When tetragonal Fr2SnI4 [I4/mmm, no. 139] is calculated with r2SCAN, the calculated band gap is 1.14 eV.

We ran r²SCAN+SOC on tetragonal CeAu4Zn2 [I4/mmm, no. 139] and found that its calculated band gap is 0.00 eV.

When the (110) surface of orthorhombic BaAg2SiSe2Te2 [Fmm2, no. 42] (d_slab = 7.3 Å) is calculated with HISS, the calculated band gap is 2.76 eV.

We ran PBEsol on the (10-11) surface of rhombohedral Sc2Hf2Co3 [R-3m, no. 166] (d_slab = 11.2 Å) and found that its calculated band gap is 0.00 eV.

When the (11-20) surface of rhombohedral K4CdBi2 [R-3m, no. 166] (d_slab = 6.1 Å) is calculated with PBEsol, the calculated band gap is 0.57 eV.

We ran LC-ωPBE on orthorhombic Fr2MgSe2 [Ibam, no. 72] and found that its calculated band gap is 7.33 eV.

We ran PBEsol on the (001) surface of MgRhZn [I4/mmm] (20.4 Å film) and found that its calculated band gap is 0.00 eV.

We ran OFR2 on the (100) surface of tetragonal YNiP2 [I-4m2, no. 119] (d_slab = 5.7 Å) and found that its calculated band gap is 0.00 eV.

When a 2D sheet of monoclinic ZrSe3 [P21/m, no. 11] (1L) is calculated with rev-vdW-DF2, the calculated band gap is 0.33 eV. In the lab, bulk ZrSe3 (ZrSe3 type, P21/m) shows an optical gap of 1.2 eV (optical absorption).

We ran SCAN+rVV10 on monoclinic WMoS2Te2 [P2/m, no. 10] and found that its calculated band gap is 0.41 eV.

We ran GAM on monoclinic RbLiCd3O4 [Cm, no. 8] and found that its calculated band gap is 1.07 eV.

When the (010) surface of monoclinic Tl2Se5 [C2/m, no. 12] (d_slab = 12.3 Å) is calculated with HSE06, the calculated band gap is 1.02 eV.

We ran HSE12s on monoclinic Ba4Sn2SiGe9 [Cm, no. 8] and found that its calculated band gap is 0.00 eV.

When the (11-20) surface of trigonal Ba2MgSn6 [P-3m1, no. 164] (d_slab = 13.9 Å) is calculated with PBEsol, the calculated band gap is 0.00 eV.

We ran r2SCAN on tetragonal MnFe2F8 [I-42m, no. 121] (remark: not the ground state; doubtful) and found that its calculated band gap is 0.55 eV.

When a 2D sheet of monoclinic WReS3Se [Cm, no. 8] (2-layer slab) is calculated with rVV10, the calculated band gap is 0.00 eV.

When the (100) surface of tetragonal BaIrNiSi2 [I-4m2, no. 119] (d_slab = 8.0 Å) is calculated with r²SCAN+rVV10, the calculated band gap is 0.00 eV.

We ran LAK on orthorhombic CoRhCu2Al4 [Cmm2, no. 35] and found that its calculated band gap is 0.00 eV.

When Si4C3Ge [Pmn21] is calculated with HSE06, the calculated band gap is 0.00 eV.

When the (001) surface of orthorhombic HfTi5In6 [Immm, no. 71] (d_slab = 6.3 Å) is calculated with HSE12, the calculated band gap is 0.00 eV.

When the (110) surface of TlCuHfS3 [Cmcm] (7.1 Å film) is calculated with PBEsol, the calculated band gap is 1.36 eV.

We ran HISS on the (110) surface of monoclinic Sc2Zr3Ni2 [C2/m, no. 12] (d_slab = 9.3 Å) and found that its calculated band gap is 0.00 eV.

When tetragonal Ti2Pt2InSb [I-42d, no. 122] is calculated with PBEsol, the calculated band gap is 0.74 eV.

We ran LDA on orthorhombic MgHg2Te3 [Cmc21, no. 36] and found that its calculated band gap is 0.22 eV.